Relaxed structures from a DFT study of Au on Al's site at the Al core of the 30° Shockley partial in AlSb (F-43m)

They can include metastable forms and reference structures, such as a clean host or a free molecule. Learned potentials proposed many of the starting structures, and made any amorphous part.

Carriers that the clean core traps (288 Al and 288 Sb atoms, charge -2), relaxed in r2SCAN:
576
Lattice="23.3494 -21.4254 1.0394 22.1577 21.4254 -0.9375 0 0 17.4789" pbc="T T T"
Sb 13.611 10.245 -0.404
Al 16.152 11.128 -0.265
Al 31.3 11.158 -0.323
Sb 18.729 6.68 -0.217
Sb 26.313 6.674 -0.178
Al 21.257 7.563 -0.178
Al 28.827 7.564 -0.236
Sb 21.233 10.239 -0.19
Sb 28.796 10.235 -0.237
Al 23.758 11.13 -0.182
Sb 16.182 13.811 -0.234
Al 18.721 14.696 -0.153
Al 26.287 14.704 -0.17
Al 26.385 4.001 -0.12
Sb 23.765 13.805 -0.14
Sb 18.787 17.372 -0.059
Sb 26.323 17.378 -0.084
Al 16.517 0.436 0.029
Al 24.009 0.436 0.032
Al 21.326 18.281 -0.028
Sb 14.046 -0.47 0.059
Al 14.11 -3.146 0.274
Al 29.268 -3.117 0.25
Sb 31.911 -7.561 0.419
Sb 34.463 -3.909 0.415
Al 11.686 -6.812 0.503
Al 34.444 -6.614 0.522
Sb 11.673 -4.185 0.507
Sb 9.143 -7.616 0.655
Al 6.678 -3.123 0.799
Al 37.024 -3.065 0.912
Sb 6.763 -0.44 1.01
Al 4.297 0.465 1.06
Sb 44.868 -0.464 1.181
Al 42.38 0.448 1.24
Sb 4.612 3.135 1.33
Sb 37.189 -0.405 1.371
Al 7.189 3.99 1.416
Sb 7.241 6.679 1.502
Al 37.578 4.079 1.62
Sb 37.622 6.739 1.66
Al 9.794 7.54 1.691
Sb 12.429 3.055 1.815
Sb 35.069 3.26 1.812
Al 32.587 7.627 1.807
Sb 32.57 10.284 1.835
Al 12.343 11.169 1.756
Al 14.953 3.987 1.941
Sb 14.908 6.672 1.861
Sb 30.095 6.683 1.941
Sb 17.429 10.243 1.933
Al 30.157 4.007 2.005
Sb 22.528 6.673 2.014
Al 17.442 7.562 1.954
Al 25.048 7.561 2.007
Sb 25.017 10.234 1.999
Al 19.963 11.129 1.993
Al 27.535 11.124 1.957
Sb 19.98 13.806 2.034
Sb 27.529 13.792 1.998
Sb 32.739 -0.452 2.119
Sb 20.077 3.114 2.058
Sb 27.653 3.11 2.068
Al 22.596 3.999 2.076
Al 22.51 14.701 2.054
Sb 22.562 17.376 2.148
Al 25.09 18.287 2.125
Sb 10.369 -0.655 2.176
Sb 25.304 -0.458 2.216
Al 12.754 0.407 2.222
Al 20.243 0.443 2.22
Al 27.812 0.437 2.179
Sb 17.747 -0.452 2.251
Sb 20.394 -18.297 2.4
Al 22.917 -17.392 2.366
Sb 22.991 -14.715 2.445
Al 22.991 -6.688 2.446
Sb 22.929 -4.015 2.369
Al 17.869 -3.124 2.386
Al 25.449 -3.129 2.377
Al 17.974 -13.804 2.507
Al 25.521 -13.824 2.457
Sb 17.979 -11.134 2.532
Sb 25.547 -11.146 2.483
Al 28.081 -10.262 2.533
Al 20.495 -10.247 2.483
Sb 20.472 -7.575 2.461
Sb 28.073 -7.583 2.499
Al 15.422 -6.698 2.534
Sb 15.371 -4.028 2.465
Sb 30.563 -4.011 2.478
Al 33.089 -3.076 2.531
Al 30.605 -6.689 2.579
Al 35.052 0.721 2.619
Sb 33.166 -11.184 2.684
Al 12.942 -10.289 2.666
Sb 12.93 -7.635 2.692
Sb 35.715 -7.557 2.739
Al 10.403 -3.231 2.671
Al 7.883 -6.737 2.859
Sb 7.893 -4.082 2.94
Al 38.264 -6.702 2.98
Sb 38.322 -4.022 3.072
Al 40.886 -3.145 3.175
Sb 3.064 -0.455 3.238
Al 8.185 0.421 3.178
Al 0.579 0.456 3.302
Sb 41.14 -0.475 3.409
Al 38.647 0.398 3.51
Sb 8.491 3.08 3.599
Sb 38.799 3.098 3.754
Al 11.072 3.904 3.933
Sb 11.072 6.614 3.907
Al 36.368 7.617 3.863
Al 33.867 4.185 4.007
Sb 33.829 6.823 3.999
Al 13.606 7.548 4.021
Sb 13.612 10.247 3.967
Al 31.312 11.149 4.043
Al 28.833 7.574 4.131
Sb 28.8 10.243 4.131
Al 16.151 11.135 4.107
Sb 16.174 13.82 4.14
Sb 16.261 3.106 4.164
Sb 31.425 3.11 4.176
Al 18.786 3.999 4.224
Al 26.384 4 4.247
Sb 18.726 6.676 4.154
Sb 26.319 6.674 4.189
Al 21.254 7.561 4.192
Sb 21.233 10.237 4.179
Al 23.758 11.13 4.188
Sb 23.769 13.805 4.228
Al 18.716 14.699 4.222
Al 26.292 14.704 4.199
Al 31.52 0.414 4.328
Sb 23.874 3.109 4.27
Sb 18.774 17.376 4.324
Sb 26.336 17.379 4.284
Al 21.313 18.282 4.348
Sb 21.532 -0.452 4.406
Sb 29.021 -0.459 4.408
Al 16.45 0.436 4.414
Al 24.034 0.438 4.39
Sb 24.162 -18.29 4.544
Al 21.654 -3.124 4.543
Sb 13.955 -0.473 4.469
Al 19.143 -17.4 4.602
Al 26.706 -17.392 4.56
Sb 26.782 -14.712 4.644
Al 21.733 -13.824 4.638
Sb 24.26 -7.581 4.64
Al 19.206 -6.687 4.646
Sb 19.146 -4.017 4.572
Sb 26.731 -4.023 4.585
Al 14.1 -3.142 4.648
Al 29.255 -3.122 4.627
Sb 19.214 -14.72 4.675
Al 29.327 -13.834 4.716
Sb 21.752 -11.146 4.665
Sb 29.36 -11.147 4.731
Al 24.277 -10.257 4.664
Al 16.719 -10.247 4.726
Sb 16.695 -7.58 4.709
Al 26.788 -6.698 4.669
Sb 14.214 -11.154 4.828
Al 31.902 -10.258 4.846
Sb 31.916 -7.56 4.788
Sb 34.48 -3.908 4.78
Al 11.656 -6.725 4.875
Al 34.45 -6.615 4.888
Sb 11.618 -4.062 4.881
Sb 9.142 -7.615 5.023
Al 6.703 -3.142 5.164
Al 35.109 0.721 5.234
Al 37.063 -3.1 5.261
Sb 6.865 -0.462 5.334
Al 4.377 0.455 5.408
Sb 44.819 -0.46 5.573
Al 42.322 0.447 5.645
Sb 37.42 -0.474 5.72
Sb 4.627 3.13 5.694
Al 7.198 3.993 5.773
Sb 7.246 6.68 5.865
Al 37.604 4.081 5.957
Sb 37.63 6.74 6.024
Sb 35.113 3.237 6.135
Al 9.797 7.538 6.06
Al 12.343 11.17 6.127
Sb 12.409 3.051 6.186
Sb 14.902 6.664 6.233
Al 32.581 7.637 6.212
Sb 32.568 10.292 6.222
Al 14.943 3.976 6.315
Al 30.147 4.013 6.342
Sb 30.089 6.688 6.31
Al 17.437 7.558 6.323
Sb 17.428 10.238 6.3
Al 27.535 11.122 6.328
Sb 20.081 3.115 6.427
Sb 27.644 3.11 6.438
Al 22.599 4 6.445
Sb 22.53 6.674 6.383
Al 25.05 7.56 6.374
Sb 25.017 10.233 6.368
Al 19.962 11.125 6.361
Sb 19.984 13.802 6.4
Sb 27.527 13.79 6.371
Al 22.513 14.699 6.421
Sb 32.957 -0.391 6.472
Sb 22.569 17.375 6.511
Al 25.096 18.288 6.488
Sb 17.765 -0.454 6.591
Sb 25.275 -0.462 6.602
Al 12.643 0.402 6.633
Al 20.258 0.444 6.573
Al 27.771 0.437 6.578
Al 22.909 -17.392 6.739
Sb 22.925 -4.017 6.742
Al 17.873 -3.126 6.748
Al 25.443 -3.131 6.749
Sb 20.382 -18.297 6.774
Sb 22.988 -14.714 6.816
Al 25.519 -13.82 6.828
Sb 20.47 -7.575 6.834
Al 22.988 -6.689 6.818
Sb 15.376 -4.032 6.827
Sb 30.588 -3.989 6.842
Al 17.979 -13.801 6.873
Sb 17.98 -11.132 6.903
Sb 25.549 -11.141 6.853
Al 28.084 -10.256 6.904
Al 20.496 -10.247 6.854
Sb 28.083 -7.574 6.868
Al 15.426 -6.701 6.898
Al 30.617 -6.673 6.946
Al 33.12 -3.041 6.888
Al 12.941 -10.288 7.021
Sb 12.931 -7.635 7.024
Sb 33.167 -11.185 7.055
Sb 35.711 -7.556 7.111
Al 10.394 -3.236 7.131
Al 7.882 -6.742 7.231
Sb 7.883 -4.087 7.327
Al 38.258 -6.698 7.361
Sb 38.304 -4.016 7.469
Al 40.865 -3.135 7.556
Sb 10.421 -0.646 7.571
Sb 3.095 -0.454 7.573
Al 8.05 0.445 7.582
Al 0.609 0.456 7.644
Sb 41.048 -0.457 7.824
Al 38.546 0.474 7.965
Sb 8.467 3.092 7.973
Sb 38.782 3.148 8.138
Al 36.367 7.609 8.229
Al 11.063 3.897 8.311
Al 33.865 4.06 8.35
Sb 11.067 6.609 8.28
Sb 13.611 10.245 8.336
Sb 33.854 6.73 8.357
Al 13.601 7.546 8.391
Al 31.3 11.158 8.416
Sb 16.27 3.105 8.532
Sb 31.389 3.136 8.535
Sb 18.729 6.68 8.523
Al 28.827 7.564 8.504
Sb 21.233 10.239 8.549
Sb 28.796 10.235 8.503
Al 16.152 11.128 8.475
Sb 16.182 13.81 8.506
Al 31.604 0.473 8.615
Sb 23.873 3.108 8.643
Al 18.79 4.004 8.592
Al 26.385 4.001 8.619
Sb 26.313 6.674 8.561
Al 21.257 7.563 8.561
Al 23.758 11.13 8.558
Sb 23.765 13.805 8.599
Al 18.721 14.696 8.586
Al 26.287 14.704 8.569
Sb 29.097 -0.45 8.743
Sb 18.786 17.372 8.681
Sb 26.323 17.378 8.655
Al 21.325 18.281 8.712
Sb 14.046 -0.471 8.798
Sb 21.506 -0.453 8.784
Al 16.518 0.436 8.769
Al 24.009 0.436 8.771
Sb 24.169 -18.29 8.908
Al 26.712 -17.392 8.923
Sb 19.137 -4.016 8.944
Al 21.646 -3.125 8.914
Al 19.143 -17.393 8.979
Sb 19.213 -14.714 9.047
Sb 26.785 -14.713 9.009
Al 21.733 -13.821 9.009
Sb 21.755 -11.144 9.035
Al 24.279 -10.254 9.035
Sb 24.266 -7.577 9.008
Al 19.198 -6.688 9.017
Al 26.794 -6.692 9.037
Sb 26.741 -4.015 8.951
Al 14.11 -3.146 9.013
Al 29.268 -3.117 8.99
Al 29.331 -13.84 9.084
Sb 29.36 -11.151 9.1
Al 16.712 -10.253 9.096
Sb 16.686 -7.583 9.082
Sb 14.2 -11.153 9.197
Al 31.9 -10.258 9.214
Sb 31.911 -7.561 9.158
Al 11.686 -6.813 9.243
Sb 11.673 -4.185 9.247
Sb 34.463 -3.909 9.154
Al 34.444 -6.614 9.261
Sb 9.143 -7.616 9.394
Al 6.678 -3.123 9.538
Al 37.024 -3.066 9.651
Sb 6.763 -0.44 9.75
Al 4.296 0.465 9.8
Sb 44.868 -0.463 9.92
Al 42.38 0.448 9.98
Sb 37.19 -0.406 10.109
Sb 4.612 3.135 10.069
Al 7.189 3.99 10.155
Sb 7.241 6.679 10.242
Al 37.578 4.079 10.36
Sb 37.622 6.739 10.399
Al 9.794 7.54 10.431
Al 32.587 7.626 10.547
Al 12.343 11.169 10.496
Sb 12.429 3.055 10.555
Sb 35.07 3.26 10.551
Sb 14.908 6.672 10.6
Sb 32.57 10.284 10.575
Al 14.953 3.987 10.681
Al 30.158 4.007 10.744
Sb 30.095 6.682 10.68
Al 17.442 7.562 10.694
Al 25.048 7.561 10.746
Sb 17.429 10.243 10.672
Sb 25.017 10.234 10.738
Al 19.963 11.129 10.732
Al 27.535 11.124 10.697
Sb 27.529 13.792 10.737
Sb 20.077 3.114 10.798
Sb 27.653 3.11 10.808
Al 22.596 4 10.815
Sb 22.528 6.673 10.754
Sb 19.98 13.806 10.773
Al 22.51 14.701 10.794
Sb 10.37 -0.655 10.916
Sb 32.739 -0.452 10.858
Al 27.812 0.437 10.918
Sb 22.562 17.376 10.887
Al 25.09 18.287 10.864
Sb 17.747 -0.452 10.99
Sb 25.304 -0.458 10.955
Al 12.754 0.407 10.961
Al 20.243 0.443 10.96
Sb 20.394 -18.297 11.139
Al 22.917 -17.392 11.105
Sb 22.93 -4.015 11.109
Al 17.87 -3.124 11.126
Al 25.449 -3.129 11.116
Sb 22.991 -14.715 11.184
Al 17.974 -13.804 11.246
Al 25.521 -13.824 11.197
Sb 25.547 -11.146 11.223
Al 20.495 -10.247 11.222
Sb 20.472 -7.575 11.201
Sb 28.073 -7.583 11.238
Al 22.991 -6.688 11.185
Sb 15.371 -4.028 11.204
Sb 30.563 -4.011 11.217
Sb 17.979 -11.134 11.271
Al 28.081 -10.262 11.272
Al 15.422 -6.699 11.273
Al 30.605 -6.689 11.318
Al 33.089 -3.076 11.27
Sb 33.166 -11.184 11.424
Al 12.942 -10.289 11.406
Sb 12.93 -7.636 11.431
Al 10.404 -3.231 11.411
Al 35.052 0.721 11.359
Sb 35.715 -7.557 11.478
Al 7.883 -6.737 11.599
Al 38.264 -6.702 11.72
Sb 7.893 -4.082 11.679
Sb 38.322 -4.022 11.812
Al 40.886 -3.145 11.915
Al 8.185 0.421 11.917
Sb 3.064 -0.455 11.977
Al 0.578 0.456 12.041
Sb 41.14 -0.475 12.148
Al 38.646 0.397 12.25
Sb 8.491 3.079 12.339
Sb 38.799 3.098 12.494
Sb 11.072 6.614 12.646
Al 36.368 7.617 12.602
Al 11.072 3.904 12.673
Al 33.868 4.184 12.746
Sb 33.829 6.822 12.738
Sb 13.612 10.247 12.706
Al 13.606 7.548 12.761
Al 16.151 11.135 12.846
Al 31.312 11.149 12.783
Sb 16.261 3.106 12.903
Sb 31.425 3.11 12.916
Sb 18.726 6.676 12.893
Sb 26.319 6.674 12.929
Al 21.254 7.561 12.932
Al 28.833 7.573 12.87
Sb 21.233 10.237 12.918
Sb 28.8 10.243 12.871
Al 23.758 11.13 12.927
Sb 16.174 13.82 12.88
Al 26.292 14.704 12.938
Sb 23.874 3.109 13.01
Al 18.787 3.999 12.964
Al 26.384 4 12.986
Sb 23.769 13.805 12.968
Al 18.716 14.699 12.961
Sb 26.336 17.379 13.023
Sb 21.532 -0.452 13.145
Sb 29.022 -0.459 13.147
Al 24.034 0.438 13.129
Al 31.52 0.414 13.067
Sb 18.773 17.376 13.063
Al 21.313 18.282 13.087
Sb 13.955 -0.473 13.208
Al 16.451 0.436 13.153
Sb 24.162 -18.29 13.283
Al 19.143 -17.4 13.341
Al 26.705 -17.392 13.299
Sb 19.146 -4.017 13.312
Sb 26.731 -4.023 13.324
Al 21.654 -3.124 13.282
Sb 19.214 -14.72 13.414
Sb 26.782 -14.712 13.383
Al 21.733 -13.824 13.377
Sb 21.752 -11.146 13.405
Al 24.277 -10.257 13.404
Sb 16.695 -7.58 13.449
Sb 24.26 -7.581 13.379
Al 19.206 -6.687 13.386
Al 26.788 -6.698 13.409
Al 14.1 -3.142 13.387
Al 29.255 -3.122 13.367
Al 29.327 -13.834 13.455
Sb 29.36 -11.147 13.47
Al 16.719 -10.248 13.466
Sb 31.916 -7.56 13.527
Sb 34.48 -3.908 13.519
Sb 14.214 -11.155 13.568
Al 31.902 -10.258 13.585
Al 11.656 -6.725 13.615
Al 34.45 -6.615 13.628
Sb 11.618 -4.062 13.621
Sb 9.142 -7.615 13.763
Al 6.703 -3.142 13.904
Al 37.063 -3.1 14
Al 35.109 0.721 13.973
Sb 6.864 -0.462 14.073
Al 4.376 0.455 14.148
Sb 44.818 -0.46 14.312
Al 42.322 0.447 14.385
Sb 4.627 3.13 14.433
Sb 37.419 -0.474 14.46
Al 7.198 3.992 14.513
Sb 7.246 6.68 14.605
Al 37.604 4.081 14.696
Sb 37.63 6.74 14.763
Al 9.797 7.538 14.8
Sb 12.409 3.051 14.926
Sb 35.113 3.236 14.875
Al 12.343 11.17 14.866
Sb 14.902 6.664 14.972
Sb 30.089 6.687 15.05
Al 32.581 7.637 14.951
Sb 17.428 10.239 15.039
Sb 32.568 10.292 14.961
Al 14.943 3.976 15.055
Al 30.147 4.013 15.081
Sb 22.53 6.674 15.122
Al 17.437 7.558 15.063
Al 25.05 7.56 15.113
Sb 25.017 10.233 15.107
Al 19.962 11.125 15.101
Al 27.535 11.122 15.068
Sb 19.984 13.802 15.139
Sb 27.527 13.79 15.11
Sb 32.956 -0.392 15.212
Sb 20.081 3.115 15.167
Sb 27.644 3.11 15.177
Al 22.599 4 15.185
Al 22.513 14.699 15.161
Al 25.096 18.288 15.228
Sb 17.765 -0.454 15.33
Sb 25.274 -0.462 15.342
Al 20.258 0.444 15.312
Al 27.771 0.437 15.317
Sb 22.569 17.375 15.25
Al 12.644 0.403 15.372
Sb 20.381 -18.297 15.514
Al 22.908 -17.392 15.479
Sb 22.925 -4.017 15.482
Al 17.873 -3.126 15.488
Al 25.443 -3.131 15.489
Sb 22.988 -14.714 15.555
Al 17.979 -13.801 15.612
Al 25.519 -13.82 15.568
Sb 17.98 -11.132 15.642
Sb 25.549 -11.141 15.592
Al 28.084 -10.256 15.643
Al 20.496 -10.247 15.594
Sb 20.47 -7.575 15.574
Sb 28.083 -7.574 15.608
Al 15.425 -6.701 15.638
Al 22.988 -6.689 15.557
Sb 15.375 -4.032 15.567
Sb 30.588 -3.989 15.581
Al 33.12 -3.041 15.628
Al 30.617 -6.673 15.686
Sb 33.167 -11.185 15.794
Al 12.941 -10.288 15.76
Sb 12.931 -7.635 15.763
Sb 35.711 -7.555 15.851
Al 10.394 -3.236 15.87
Al 7.882 -6.742 15.971
Al 38.258 -6.698 16.101
Sb 7.883 -4.087 16.066
Sb 38.303 -4.016 16.209
Al 40.864 -3.135 16.296
Sb 10.421 -0.646 16.306
Sb 3.095 -0.454 16.312
Al 8.051 0.445 16.321
Al 0.609 0.456 16.383
Sb 41.047 -0.457 16.564
Al 38.545 0.475 16.705
Sb 8.467 3.092 16.713
Sb 38.782 3.148 16.878
Sb 11.067 6.609 17.019
Al 36.367 7.609 16.968
Al 11.063 3.897 17.05
Al 33.865 4.06 17.089
Sb 33.853 6.73 17.097
Al 13.601 7.546 17.13
Sb 16.27 3.105 17.271
Sb 31.389 3.136 17.274
Al 18.79 4.004 17.331
Al 31.603 0.473 17.355
Sb 23.873 3.108 17.382
Sb 21.506 -0.453 17.524
Sb 29.096 -0.45 17.482
Sb 24.169 -18.29 17.647
Al 19.142 -17.393 17.718
Al 26.712 -17.392 17.662
Sb 26.785 -14.713 17.749
Al 21.733 -13.821 17.748
Sb 24.266 -7.577 17.748
Sb 19.136 -4.016 17.684
Sb 26.741 -4.015 17.691
Al 21.646 -3.125 17.654
Sb 19.213 -14.715 17.786
Al 29.331 -13.84 17.823
Sb 29.361 -11.151 17.839
Sb 21.755 -11.144 17.774
Al 16.711 -10.253 17.836
Al 24.279 -10.254 17.774
Sb 16.686 -7.583 17.821
Al 19.198 -6.688 17.757
Al 26.794 -6.692 17.776
Sb 14.2 -11.153 17.936
Al 31.9 -10.258 17.953
